{"compound": "amorphous Si3N4 surface with 4.3 NH2 nm⁻² and 4.3 NH nm⁻²", "system": "reaction [C2F3O2]* + HfCl4 → Cl* + [C2F3O2]HfCl3 at a full inhibitor layer of CF3COOH (bound by CF3COOH + NH2* → C2O2F3* + NH3; 3.4 per nm²), 1.16 nm² supercell, gas pressure 10 Pa", "method": "transition-state theory on optB88-vdW//r²SCAN+rVV10", "remark": "not checked against measurements; its edge-sharing tetrahedra may be unusually reactive; one patch of a glass that a learned potential made; the slab has a lower form; with estimated vibrations", "log10 of the rate constant of the reaction from the adsorbed state in s⁻¹ (250 °C)": -5.4}
{"compound": "bismuth platinum selenide BiPtSe", "space_group": "P2_13", "system": "structure optimized with r2SCAN", "method": "r²SCAN + spin-orbit coupling + Boltzmann transport with a constant mean free path", "remark": "the same calculation in r2SCAN missed its lab check; the mean Hall coefficient's sign depends on the scattering that is assumed", "ordinary weak-field Hall coefficient at 295 K (negative if electron-like) [×10⁻¹⁰ m³/C]": 2.06}
{"compound": "a-InGaO (In:Ga = 2:1)", "system": "O atom (bonded to 2 In and 1 Ga; 3.46 Å from the defect) at interstitial H (charge +1; as a hydroxyl; nearest metals Ga at 2.4 Å, In at 2.4 Å, Ga at 2.6 Å, Ga at 2.6 Å and In at 2.8 Å)", "method": "DFT (r2SCAN)", "remark": "such values missed their lab check; a learned potential made the glass; includes a lasting rearrangement of the glass", "quadrupole coupling C_Q of ¹⁷O [MHz]": 5.25, "field-gradient asymmetry η": 0.67}
{"compound": "2H-WSe2", "system": "Sn on the W site, Δμi = 0 for all elements, relative to the elemental phases", "method": "hybrid DFT (HSE06)", "remark": "a hybrid suits this metal reservoir poorly; not checked against measurements", "formation energy with Fermi level in mid gap [eV]": 4.27, "most stable charge with Fermi level in mid gap [e]": -1, "formation energy with Fermi level at valence band top (charge +1) [eV]": 4.43, "formation energy with Fermi level at valence band top (charge 0) [eV]": 4.46, "formation energy with Fermi level at valence band top (charge -1) [eV]": 5.03, "formation energy with Fermi level at valence band top (charge -2) [eV]": 6.14}
{"compound": "hydrogen interstitial defect in amorphous In-Ga-Zn oxide of metal composition In:Ga:Zn = 1:2:1", "system": "q = +1, H attached to an O that binds Ga at 1.87 Å and 1.89 Å, with the second-nearest O 1.58 Å from H", "method": "DFT (r2SCAN)", "remark": "a learned potential made the glass; this method's wavenumbers just missed their lab check", "harmonic O-H stretch wavenumber [cm-1]": 2731, "O-H bond length [Å]": 1.016, "Bader charge of H [e]": 0.63}
{"compound": "TiN(100), bare before modification, with each of 5.6 N per nm² replaced by 2 O", "system": "surface unit cell of 0.71 nm²", "method": "r²SCAN+rVV10", "remark": "a rebuilt layer, which a real surface needn't reach; from a provisional projection", "mean ICOHP of the intact back bonds to N before the modification (surface Ti bonded to 1 O of the added atoms) [eV]": -3.19, "mean ICOHP of the intact back bonds to N after the modification (surface Ti bonded to 1 O of the added atoms) [eV]": -3.17}
{"compound": "interstitial H atom close to the interface of amorphous HfO2 with single-layer MoS2", "system": "0.3 Å into the monolayer MoS2 from interface 1, bonded to 1 O at charge +1, bonded to 1 Hf at charge -1, Fermi level at the VBM of monolayer MoS2, against H2 molecules", "method": "r²SCAN+rVV10", "remark": "one site in one model; its depth differs with its charge; not checked against measurements", "formation energy (charge -1) [eV]": 2.39}
{"compound": "(2×2) reconstruction of clean GaAs(111)B", "system": "reaction Ga(CH3)3(g) → Ga(CH3)2* + CH3* (dissociative adsorption) at two atoms of one trimer (bare As and bare As), surface cell area 1.66 nm²", "method": "r²SCAN+rVV10", "zero-point correction to the activation barrier (from the adsorbed state) [eV]": 0.00, "zero-point correction to the transition-state energy (relative to the separated reactants) [eV]": 0.04, "zero-point correction to the adsorption energy before reaction [eV]": 0.04}
{"compound": "dissociation of adsorbed Ni(CO)4 into adsorbed Ni(CO)3 and CO on mixed Al/Ni-terminated NiAl(110) precovered with 12.8 aluminum atoms per nm²", "system": "0.94 nm² surface supercell", "method": "RPBE//rev-vdW-DF2", "remark": "the surface itself rearranges; an adsorbed state may be short-lived; the saddle has no imaginary mode on a rigid slab; the reactant is unbound in this method, so this means little", "activation barrier from the adsorbed reactant [eV]": 1.06}
{"compound": "amorphous Al2O3 with 7.2 OH per nm²", "system": "reaction [C4H12NSi]* + Mo(PhEt)2 → [C4H12NSi]Mo(PhEt)* + PhEt (Mo(PhEt)2 = bis(ethylbenzene)molybdenum) at a full inhibitor layer of bis(dimethylamino)dimethylsilane (bound by SiMe2(NMe2)2 + H* → SiC4H12N* + C2H7N; 1.8 per nm²), 1.11 nm² cell, gas at 10 Pa", "method": "transition-state theory on HSE06-D3(BJ)//r²SCAN+rVV10", "remark": "not checked against measurements; from a constrained structure, not a true saddle; one patch of a glass that a learned potential made; the slab has a lower form; with estimated vibrations", "log10 of the reaction probability per collision (250 °C)": -21.3}
{"compound": "InGaZnO4 (amorphous, low density, 5.24 g/cm³)", "system": "Zn atom (bonded to 5 O; 2.83 Å from the defect) at interstitial H (charge +1; as a hydroxyl; nearest metals In at 2.6 Å, Zn at 2.6 Å, Ga at 2.7 Å, In at 2.8 Å and Zn at 2.8 Å)", "method": "DFT (r2SCAN)", "remark": "such values missed their lab check; a learned potential made the glass", "quadrupole coupling C_Q of ⁶⁷Zn [MHz]": 22.4, "field-gradient asymmetry η": 0.19}
{"compound": "aqueous cleavage of the Si-O bond of Si(CH(CH3)2)(OH)2-OSiH3 (a cluster model of a low-k film or a silane's monolayer) by acid hydrolysis with H3O⁺", "system": "3 extra explicit H2O, [etchant] = 1 M, associative pathway", "method": "ωB97M-V/SMD//B3LYP-D4", "remark": "this method missed its lab check; probably too high, as the hydronium must stay beside the bond", "electronic energy of the reactant complex relative to the separated reactants [kJ/mol]": -40.3, "electronic energy of the first transition state relative to the separated reactants (Si-O forms and 2 H transfers) [kJ/mol]": 20.9, "electronic energy of the intermediate relative to the separated reactants (adduct) [kJ/mol]": 18.8, "electronic energy of the second transition state relative to the separated reactants (Si-O breaks and H transfer) [kJ/mol]": 26.0, "electronic energy of the product complex relative to the separated reactants [kJ/mol]": -21.4}
{"compound": "isolated Pt adatom on Pt(111) with 0.25 ML O", "method": "transition-state theory on r²SCAN+rVV10", "remark": "not checked against measurements; the adatom is metastable, as it's lower once it enters or rearranges the surface; the program warned about an electronic state; the added element's arrangement is assumed; the prefactor is assumed, and may be tenfold off", "rate per path of hopping in the easiest direction (25 °C) [s⁻¹]": 3.1, "rate per path of hopping in the easiest direction (100 °C) [s⁻¹]": 1100, "rate per path of hopping in the easiest direction (250 °C) [s⁻¹]": 1.1e+06, "rate per path of hopping in the easiest direction (400 °C) [s⁻¹]": 5e+07}
{"compound": "three-step thermal ALD of Ir on the Ir(111) surface with sequential IrF6, CH3CH2I and H2 exposures", "system": "doses: 10 Pa for 2 s then 100 Pa for 10 s then 100 Pa for 10 s, with 5 s purges", "method": "a mean-field microkinetic model on optB88-vdW//rev-vdW-DF2 (worse than guessing on published processes)", "remark": "this model missed its lab check; no growth of Ir; that may be false, as this functional puts deposition too far uphill", "net Ir growth per cycle (100 °C) [atoms/nm²]": 0.00, "net Ir growth per cycle (200 °C) [atoms/nm²]": 0.00, "net Ir growth per cycle (300 °C) [atoms/nm²]": 0.00, "net Ir growth per cycle (400 °C) [atoms/nm²]": 0.018}
{"compound": "single gas-phase pair of neutral Sb and W atoms", "system": "lowest-lying state found, measured from the free-atom dissociation limit", "method": "scalar-relativistic r²SCAN", "remark": "not checked against measurements", "interaction energy (0.9 Å apart) [eV]": 457.8, "interaction energy (1 Å apart) [eV]": 291.1}
{"compound": "S substituting for Co at the coincidence interface of Si-terminated CoSi2(111) with bcc Ta(110)", "system": "one solute atom per 1.22 nm², matched at 5:8 surface cells, rotated by 24.7°, Ta strained by 0.5% and -1.5%", "method": "DFT (r2SCAN)", "remark": "not checked against measurements; an idealized interface, with no sites tried inside the Ta; the conductor would break within itself first", "free-surface segregation energy from a substitutional site in bulk CoSi2 (negative if bound) (solute on the CoSi2 fracture surface) [eV]": -2.32}